compound; space group; system; observed; functional; result
Na2ClF; No. 123; -; -; r2SCAN meta-GGA; "density 2.336 g/cm³; mean distance to the nearest neighbour 2.600 Å; lattice constant a 3.705 Å; lattice constant c 5.200 Å; mean distance from the Na site to its 6 nearest neighbours 2.613 Å"
HfWN2; No. 164; -; -; DFT (PBE); "density 14.70 g/cm³; mean distance to the nearest neighbour 2.228 Å; lattice constant a 2.940 Å; lattice constant c 5.892 Å; mean distance from the W site to its 6 nearest neighbours 2.209 Å"
K2NiF4-type Rb2MgF4; No. 139; -; a = 4.055, c = 13.79 Å (K2NiF4 type); DFT (PBEsol); "density 4.005 g/cm³; mean distance to the nearest neighbour 2.243 Å; lattice constant a 4.048 Å; lattice constant c 13.72 Å; mean distance from the Rb site to its 9 nearest neighbours 2.863 Å"
NbMo; No. 221; -; -; r2SCAN meta-GGA; "density 9.395 g/cm³; mean distance to the nearest neighbour 2.788 Å; lattice constant a 3.220 Å; shortest distance from Mo to another atom 2.788 Å"
ordered Sn0.25Ge0.75Se; No. 65; -; -; DFT (PBEsol); "density 5.983 g/cm³; mean distance to the nearest neighbour 2.794 Å; lattice constant a 8.018 Å; lattice constant b 11.32 Å; lattice constant c 3.991 Å; mean distance from the Se site to its 6 nearest neighbours 2.830 Å"
Fe3CoPt2; No. 156; -; -; DFT (PBEsol); "density 13.33 g/cm³; mean distance to the nearest neighbour 2.523 Å; lattice constant a 2.651 Å; lattice constant c 12.63 Å; mean distance from the Pt site to its 12 nearest neighbours 2.714 Å"
WNb; No. 11; -; -; DFT (PBEsol); "density 13.98 g/cm³; mean distance to the nearest neighbour 2.752 Å; lattice constant a 2.776 Å; lattice constant b 4.514 Å; lattice constant c 5.325 Å; β of the conventional cell 99.91 °"
In7BP6As2; No. 6; -; -; DFT-LDA; "density 5.098 g/cm³; mean distance to the nearest neighbour 2.384 Å; lattice constant a 7.010 Å; lattice constant b 4.049 Å; lattice constant c 13.39 Å; β of the conventional cell 99.58 °"
ordered Sc0.25Ga0.25Al0.5N; No. 10; -; -; DFT (PBEsol); "density 5.001 g/cm³; mean distance to the nearest neighbour 2.064 Å; lattice constant a 5.118 Å; lattice constant b 2.987 Å; lattice constant c 5.168 Å; β of the conventional cell 109.2 °"
ordered NaTa0.5Nb0.5O3; No. 6; -; -; DFT (PBEsol); "density 5.601 g/cm³; mean distance to the nearest neighbour 2.047 Å; lattice constant a 3.971 Å; lattice constant b 3.931 Å; lattice constant c 7.898 Å; β of the conventional cell 90.25 °"
Ga6TeSe2S3; No. 8; -; -; PBE+D3(BJ); "density 4.622 g/cm³; mean distance to the nearest neighbour 2.431 Å; lattice constant a 6.473 Å; lattice constant b 11.21 Å; lattice constant c 8.207 Å; β of the conventional cell 105.1 °"
ordered HfSe1.25Te0.75; No. 8; Cm ordering, 54% unlike pairs; -; PBE+D3(BJ); "density 7.931 g/cm³; mean distance to the nearest neighbour 2.715 Å; lattice constant a 26.16 Å; lattice constant b 3.759 Å; lattice constant c 6.529 Å; β of the conventional cell 103.3 °"
Ta2VC3; No. 174; -; -; DFT (PBEsol); "density 11.33 g/cm³; mean distance to the nearest neighbour 2.099 Å; lattice constant a 5.068 Å; lattice constant c 2.957 Å; mean distance from the C site to its 5 nearest neighbours 2.123 Å"
PbHgSSe; No. 123; -; -; r2SCAN meta-GGA; "density 8.522 g/cm³; mean distance to the nearest neighbour 2.859 Å; lattice constant a 4.204 Å; lattice constant c 5.719 Å; mean distance from the Hg site to its 6 nearest neighbours 2.935 Å"
CoPtNi2; No. 12; -; -; DFT (PBE); "density 12.56 g/cm³; mean distance to the nearest neighbour 2.530 Å; lattice constant a 8.499 Å; lattice constant b 2.633 Å; lattice constant c 4.465 Å; β of the conventional cell 100.7 °"
HfC; No. 186; -; HfC (cubic, Fm-3m): density = 12.76 g/cm³ (theoretical density); DFT (PBEsol); "density 11.05 g/cm³; mean distance to the nearest neighbour 2.182 Å; lattice constant a 3.781 Å; lattice constant c 9.251 Å; mean distance from the Hf site to its 4 nearest neighbours 2.208 Å"
InAl2As3; No. 156; -; -; DFT (PBE); "density 4.281 g/cm³; mean distance to the nearest neighbour 2.507 Å; lattice constant a 4.157 Å; lattice constant c 10.20 Å; mean distance from the As site to its 4 nearest neighbours 2.549 Å"
WMo3N4; P3m1; P3m1 order with 6% unlike pairs; -; DFT-LDA; "density 11.24 g/cm³; mean distance to the nearest neighbour 2.137 Å; lattice constant a 2.824 Å; lattice constant c 22.58 Å"
Ta3CB2; No. 38; -; -; r2SCAN meta-GGA; "density 13.24 g/cm³; mean distance to the nearest neighbour 1.969 Å; lattice constant a 6.593 Å; lattice constant b 7.745 Å; lattice constant c 5.661 Å; mean distance from the B site to its 5 nearest neighbours 2.123 Å"
HgSe2; No. 205; -; -; DFT (PBE); "density 7.358 g/cm³; mean distance to the nearest neighbour 2.553 Å; lattice constant a 6.866 Å; mean distance from the Hg site to its 6 nearest neighbours 2.914 Å"
Li3Co2TaO6; No. 12; -; -; DFT (PBEsol); "density 6.178 g/cm³; mean distance to the nearest neighbour 1.980 Å; lattice constant a 15.03 Å; lattice constant b 3.011 Å; lattice constant c 5.203 Å; β of the conventional cell 108.4 °"
TaWAl6; No. 187; -; -; DFT (PBEsol); "density 7.099 g/cm³; mean distance to the nearest neighbour 2.771 Å; lattice constant a 5.557 Å; lattice constant c 4.608 Å; mean distance from the Al site to its 12 nearest neighbours 2.793 Å"
ScNbMnCo; No. 99; -; -; DFT (PBEsol); "density 7.319 g/cm³; mean distance to the nearest neighbour 2.604 Å; lattice constant a 3.052 Å; lattice constant c 6.131 Å; mean distance from the Nb site to its 8 nearest neighbours 2.583 Å"
GaAlBP3; No. 186; -; -; PBE+D3(BJ); "density 3.530 g/cm³; mean distance to the nearest neighbour 2.201 Å; lattice constant a 3.365 Å; lattice constant c 19.24 Å; mean distance from the P site to its 3 nearest neighbours 2.232 Å"